When the (010) face of Cd2HgS3 (Cmc21, no. 36) (3.6 Å thick film) is calculated with vdW-DF2, the IP is 5.77 eV.
We ran PBEsol+D3(BJ) on the (100) face of In2AlAs2Sb (I-4m2, no. 119) (10.8 Å thick film) and found that its E_vac − E_CBM is 4.18 eV.